Formula & Symmetry & Case & Functional & Remark & Result \\
\hline
α-aluminum oxide & - & F–H complex (F_O–H_i), net spin 0 μB at charge +2 and 1 μB at charge +1, in a metastable form at charge +2 & HSE06 & one charge is never the lowest (negative U); the pair isn't bound at some charges; one vibration describes it poorly; such values missed their lab check & Huang-Rhys parameter for charge state +2, from the relaxed geometry of charge state +1 34; effective vibrational energy ħΩ of the charge +2 state along the +2/+1 configuration coordinate 137 meV; effective vibrational energy ħΩ of the charge +1 state along the +2/+1 configuration coordinate 70 meV; emission FWHM at 0 K for hole capture in charge state +1 0.70 eV \\
HfZrO4 (HZO) & #7 & Mg–H complex (Mg_Hf–H_i), net spin 1 μB at charge -2 and 0 μB at charge -3 & HSE06 & one charge is never the lowest (negative U); the pair isn't bound at some charges; one vibration describes it poorly; such values missed their lab check & Huang-Rhys parameter for charge state -2, from the relaxed geometry of charge state -3 28; effective vibrational energy ħΩ of the charge -2 state along the -2/-3 configuration coordinate 85 meV; effective vibrational energy ħΩ of the charge -3 state along the -2/-3 configuration coordinate 44 meV \\
cubic gallium arsenide & - & Se–vacancy complex (Se_As–V_As), net spin 1 μB at charge +1 and 0 μB at charge 0 & HISS & one charge is never the lowest (negative U); one vibration describes it poorly; from an extrapolated curve; such values missed their lab check & Huang-Rhys parameter for charge state +1, from the relaxed geometry of charge state 0 67 \\
low quartz (silica) & - & Hf–Na complex (Hf_Si–Na_i), net spin 1 μB at charge 0 and 0 μB at charge -1 & r²SCAN & one charge is never the lowest (negative U); one vibration describes it poorly; from an extrapolated curve; such values missed their lab check & Huang-Rhys parameter for charge state -1, from the relaxed geometry of charge state 0 81 \\